First-principles data

Ca₂AlSi₂ (Immm); r²SCAN; small-sphere absorption in water over the 400–700 nm range 13 μm²/μm³; small-sphere absorption in water over the 700–1350 nm range 6.0 μm²/μm³
CaIrIn (Pnma); r²SCAN; small-sphere absorption in water over the 400–700 nm range 17 μm²/μm³; small-sphere absorption in water over the 700–1350 nm range 5.4 μm²/μm³
Sc₃NiIr₂ (P4/mmm); r²SCAN; small-sphere absorption in water over the 400–700 nm range 21 μm²/μm³; small-sphere absorption in water over the 700–1350 nm range 4.9 μm²/μm³
ScAl2 (Cmmm); r²SCAN; small-sphere absorption in water over the 400–700 nm range 14 μm²/μm³; small-sphere absorption in water over the 700–1350 nm range 4.5 μm²/μm³
La₃Au₃Zn₈ (C2/m); r²SCAN; small-sphere absorption in water over the 400–700 nm range 19 μm²/μm³; small-sphere absorption in water over the 700–1350 nm range 4.5 μm²/μm³
Au₈GeSb₂ (C2/m); r²SCAN; small-sphere absorption in water over the 400–700 nm range 14 μm²/μm³; small-sphere absorption in water over the 700–1350 nm range 2.4 μm²/μm³
SrLaPt₂Ge₄ (Amm2); r²SCAN; small-sphere absorption in water over the 400–700 nm range 18 μm²/μm³; small-sphere absorption in water over the 700–1350 nm range 7.9 μm²/μm³
La₄SnSb₂ (I4̄2d); r²SCAN+rVV10; small-sphere absorption in water over the 400–700 nm range 14 μm²/μm³; small-sphere absorption in water over the 700–1350 nm range 7.8 μm²/μm³
Y₃SnN₂ (P6₃/mmc); r²SCAN; small-sphere absorption in water over the 400–700 nm range 27 μm²/μm³; small-sphere absorption in water over the 700–1350 nm range 6.1 μm²/μm³
SmPdCd (P6̄2m); r²SCAN; small-sphere absorption in water over the 400–700 nm range 21 μm²/μm³; small-sphere absorption in water over the 700–1350 nm range 6.4 μm²/μm³
Sr3Mg2Ag4 (C2/m); r²SCAN; small-sphere absorption in water over the 400–700 nm range 39 μm²/μm³; small-sphere absorption in water over the 700–1350 nm range 4.5 μm²/μm³
TiCuAl (P6̄2m); r²SCAN; small-sphere absorption in water over the 400–700 nm range 16 μm²/μm³; small-sphere absorption in water over the 700–1350 nm range 3.9 μm²/μm³